With PBEsol, we obtain for the yttrium scandium telluride YScTe<sub>4</sub> (#15) a formation energy of -1.11 eV per atom.
With r2SCAN+rVV10, we obtain for the barium strontium calcium telluride Ba<sub>4</sub>SrCa<sub>3</sub>Te<sub>8</sub> (#166) (remark: doubtful: it includes the strain energy of another functional's geometry) a formation energy of -2.00 eV per atom.
With PET-OMat-S (machine-learned potential), we obtain for Ir<sub>4</sub>Rh<sub>6</sub>NiPt<sub>3</sub> intermetallic (#1) a formation energy of 0.00 eV per atom.
Calculations on Al6As5Se (C2/m) with AM05 (remark: doubtful: it includes the strain energy of another functional's geometry) yield a formation energy of -0.28 eV per atom.
With r2SCAN, we obtain for Ba<sub>2</sub>Bi intermetallic (#139) a formation energy of -1.00 eV per atom.
With r2SCAN-L, we obtain for Zr2MoRh (Fm-3m) (remark: doubtful: it includes the strain energy of another functional's geometry) a formation energy of -0.42 eV per atom.
Calculations on Sc4RhPd2Ga (R-3m) with r2SCAN yield a formation energy of -0.90 eV per atom.
With r2SCAN, we obtain for MgCu<sub>4</sub>Bi intermetallic (#216) a formation energy of 0.01 eV per atom.